Ba2Sn intermetallic (space group #62), calculated at 600 K / r²SCAN / frequency ω at which the normalized cumulative κL reaches 50% 25 cm⁻¹ / frequency ω at which the normalized cumulative κL reaches 90% 78 cm⁻¹
V2MoO8 (vanadium molybdenum oxide) (space group #8) / r2SCAN+rVV10 / hull distance 31 meV atom⁻¹ / cohesive energy per atom 5.84 eV per atom / ρ_calc 3.80 g/cm³
Sr4SnTe5 (space group I4/mmm), electrons / HSE06 with spin–orbit coupling / (S²σ/τ)_max at T = 300 K subject to abs(S) ≥ 100 μV/K 6.6 ×10¹⁰ W/(m K² s) / (S²σ/τ)_max at T = 600 K subject to abs(S) ≥ 100 μV/K 27 ×10¹⁰ W/(m K² s)
Na2S2O6·2H2O (space group #62) / r²SCAN (remark: without LO-TO splitting) / highest phonon wavenumber at q = 0 (without LO–TO splitting) 3691 cm⁻¹
W3MoSe8 (space group P-6m2) / r²SCAN / mh* (Fröhlich model) 1.0 m_e / me* (Fröhlich model) 0.61 m_e
InMo3Se3 (space group P63/m), holes / HSE06 with spin–orbit coupling / absolute Seebeck coefficient S(T = 600 K) at doping level N = 1e+18 cm⁻³ 2 μV K⁻¹ / absolute Seebeck coefficient S(T = 600 K) at doping level N = 1e+19 cm⁻³ 3 μV K⁻¹ / absolute Seebeck coefficient S(T = 600 K) at doping level N = 1e+20 cm⁻³ 2 μV K⁻¹
Sc3Ni2Si3 (space group Cmcm) / r²SCAN / mean on-site interatomic force constant (IFC) for Sc 125 N/m / mean on-site interatomic force constant (IFC) for Ni 127 N/m / mean on-site interatomic force constant (IFC) for Si 159 N/m
CrAsTe (space group P213) / r²SCAN / vib. free energy (50 K) 31 meV atom⁻¹ / vib. free energy (100 K) 27 meV atom⁻¹ / vib. free energy (200 K) 9 meV atom⁻¹ / vib. free energy (298 K) -20 meV atom⁻¹ / vib. free energy (600 K) -153 meV atom⁻¹ / vib. free energy (1000 K) -388 meV atom⁻¹